{"compound": "YNi3Si3", "space_group": "I4/mmm, No. 139", "system": "Au_Ni defect (5-fold site), 1 in 12", "method": "DFT-r2SCAN", "density of states within about 0.4 eV of the Fermi energy [states/eV per atom]": 0.348}
{"compound": "Ti4CoNi", "space_group": "Cmmm, No. 65", "method": "DFT-PBEsol", "remark": "doubtful: it relaxed to a cell whose proportions differ from the given one's by over 8%", "density of states within about 0.4 eV of the Fermi energy [states/eV per atom]": 0.941, "energy of mixing ΔE_mix (reference states: Ti2Co and Ti2Ni, both in space group I4/mmm) [meV per atom]": 1.465}
{"compound": "La2Au3GaAl4", "space_group": "P-4m2, No. 115", "system": "Sn_Al defect (site 2 of 3), 25% Sn", "method": "DFT-HSE06", "density of states within about 0.4 eV of the Fermi energy [states/eV per atom]": 0.286}
{"compound": "MgRu4FeGa2", "space_group": "P4/mmm, No. 123", "method": "DFT-PBEsol", "remark": "not the ground state", "density of states within about 0.4 eV of the Fermi energy [states/eV per atom]": 0.831, "spin polarisation near the Fermi level [%]": 7.96, "largest local magnetic moment (spin contribution) [μB]": 2.345}
{"compound": "gamma-Nb4N3", "space_group": "I4/mmm, No. 139", "method": "DFT-r2SCAN", "density of states within about 0.4 eV of the Fermi energy [states/eV per atom]": 0.379}
{"compound": "BaMg4GeSi2", "space_group": "P4/mmm, No. 123", "method": "DFT-HSE06", "density of states within about 0.4 eV of the Fermi energy [states/eV per atom]": 0.120}
{"compound": "Y5Si3", "space_group": "P63/mcm", "system": "Na substituting for Y (15-fold site), 1 in 20", "method": "DFT (LDA)", "density of states within about 0.4 eV of the Fermi energy [states/eV per atom]": 0.670}
{"compound": "Ba2Pd6SiP", "space_group": "R-3m", "system": "neutral C interstitial, 30-atom cell", "method": "DFT-HSE06", "density of states within about 0.4 eV of the Fermi energy [states/eV per atom]": 0.252}
{"compound": "GeSiC3", "space_group": "Cm, No. 8", "method": "TM", "density of states within about 0.4 eV of the Fermi energy [states/eV per atom]": 0.091}
{"compound": "ZrMo3S8", "space_group": "Imm2, No. 44", "method": "rVV10", "density of states within about 0.4 eV of the Fermi energy [states/eV per atom]": 0.319}
{"compound": "Ti2Cu3Al", "space_group": "P6_3/mmc, No. 194", "system": "neutral Vac_Al defect, 36-atom cell", "method": "DFT-r2SCAN", "density of states within about 0.4 eV of the Fermi energy [states/eV per atom]": 0.667, "spin polarisation near the Fermi level [%]": 14.87, "largest local magnetic moment (spin contribution) [μB]": 1.255}
{"compound": "Pt2Pd6AsP", "space_group": "Cm", "method": "vdW-DF", "density of states within about 0.4 eV of the Fermi energy [states/eV per atom]": 0.486}
{"compound": "Ca2MgCu4Si3", "space_group": "P-4m2, No. 115", "system": "Bi_Si defect (4-fold site), 1 in 12", "method": "r2SCAN+SOC", "density of states within about 0.4 eV of the Fermi energy [states/eV per atom]": 0.373}
{"compound": "CaBe2Ge2-type ThCo2P2", "system": "Sb_P defect (4-fold site), 1 in 12", "method": "DFT-PBEsol", "density of states within about 0.4 eV of the Fermi energy [states/eV per atom]": 0.434, "spin polarisation near the Fermi level [%]": 1.46, "total magnetic moment per cell [μB]": 3.44, "largest local magnetic moment (spin contribution) [μB]": 0.696}
{"compound": "Ca2Ag5Zn5", "space_group": "Pmmm", "system": "neutral Ca vacancy (next to 6 Ag and 12 Zn), 24-atom cell", "method": "HISS", "density of states within about 0.4 eV of the Fermi energy [states/eV per atom]": 0.354}
{"compound": "Hf2NbC3", "space_group": "P-3m1", "method": "vdW-DF-cx", "density of states within about 0.4 eV of the Fermi energy [states/eV per atom]": 0.256}
{"compound": "Y3WO7", "space_group": "C222_1, No. 20", "system": "S_O defect (site 2 of 5), 1 in 28", "method": "HSEsol", "density of states within about 0.4 eV of the Fermi energy [states/eV per atom]": 0.002}
{"compound": "LaCu2Sb2", "space_group": "Cmme, No. 67", "system": "Cd_Sb defect (4-fold site), 1 in 12", "method": "r2SCAN-L", "density of states within about 0.4 eV of the Fermi energy [states/eV per atom]": 0.268}
{"compound": "Y4Ag", "space_group": "I4/m, No. 87", "system": "neutral Vac_Ag defect, 25-atom cell", "method": "r2SCAN+SOC", "density of states within about 0.4 eV of the Fermi energy [states/eV per atom]": 1.321}
{"compound": "VCo5Cu2", "space_group": "I4/mmm, No. 139", "method": "BEEF-vdW", "remark": "doubtful", "density of states within about 0.4 eV of the Fermi energy [states/eV per atom]": 1.212, "spin polarisation near the Fermi level [%]": -54.46, "largest local magnetic moment (spin contribution) [μB]": 1.345}
{"compound": "2H-TaSe2", "system": "Sb_Ta defect, 1 in 8", "method": "DFT (LDA)", "remark": "doubtful: the cells may differ in a second way, such as a distortion that only some of them made, so their differences needn't come from the stated change", "density of states within about 0.4 eV of the Fermi energy [states/eV per atom]": 0.610}
{"compound": "NbW3S7Se", "space_group": "Cm, No. 8", "system": "neutral Vac_S defect (site 6 of 7), 24-atom cell", "method": "DFT (LDA)", "density of states within about 0.4 eV of the Fermi energy [states/eV per atom]": 0.191}
{"compound": "NiPtAg4Cu10", "space_group": "Pm, No. 6", "method": "OFR2", "density of states within about 0.4 eV of the Fermi energy [states/eV per atom]": 0.399}
{"compound": "ScPd5As", "space_group": "P4/mmm, No. 123", "method": "DFT-PBEsol", "density of states within about 0.4 eV of the Fermi energy [states/eV per atom]": 0.240}
{"compound": "La2Pd5Ge2", "space_group": "P4/mmm", "method": "DFT-PBEsol", "density of states within about 0.4 eV of the Fermi energy [states/eV per atom]": 0.479}
{"compound": "Ta5Si3", "space_group": "Fmmm, No. 69", "system": "Zn_Si defect (9-fold site), 1 in 12", "method": "DFT-PBEsol", "density of states within about 0.4 eV of the Fermi energy [states/eV per atom]": 0.306}
{"compound": "ordered W0.8Mo0.2C", "space_group": "P-6m2, No. 187", "system": "Ti_W defect (site 1 of 2), 1 in 16", "method": "DFT-PBEsol", "density of states within about 0.4 eV of the Fermi energy [states/eV per atom]": 0.253}
{"compound": "AgZnBi", "space_group": "C2/m, No. 12", "system": "Sb_Zn defect, 1 in 8", "method": "DFT-HSE06", "density of states within about 0.4 eV of the Fermi energy [states/eV per atom]": 0.234}
{"compound": "Sc4Ag2CuAl", "space_group": "R-3m", "method": "DFT-HSE06", "density of states within about 0.4 eV of the Fermi energy [states/eV per atom]": 0.563}
{"compound": "Sc8P3S4O", "space_group": "R-3m, No. 166", "system": "As_P defect, 1 in 6", "method": "DFT-HSE06", "density of states within about 0.4 eV of the Fermi energy [states/eV per atom]": 0.322}
{"compound": "Au6AgSn5", "space_group": "Pm, No. 6", "method": "DFT-HSE06", "remark": "doubtful: the cells may differ in a second way, such as a distortion that only some of them made, so their differences needn't come from the stated change", "density of states within about 0.4 eV of the Fermi energy [states/eV per atom]": 0.289}
{"compound": "Hf5ZrN5", "space_group": "C2/m, No. 12", "method": "v2-sregTM", "density of states within about 0.4 eV of the Fermi energy [states/eV per atom]": 0.362}